Crystal & Case & Method & Remark & Harmonic wavenumber [cm-1] & Harmonic wavenumber with D in place of H [cm-1] \\
\hline
α-cristobalite SiO$_2$(101) slab bearing 4.9 single silanols (≡Si-OH) per square nanometer of surface & band of the Si-Cl stretch of Cl bonded to Si (one mode per cell) at the reacting site after the step O-SiMe3* + SiH2Cl2 → O-SiH2Cl* + SiMe3Cl (earlier: SiMe3(NMe2) binds at O-H and loses NMe2 as HNMe2), 1.6 nm² cell & r²SCAN+rVV10 & such values missed their lab check in r2SCAN+rVV10; the product may have lower forms & 525 & 514 \\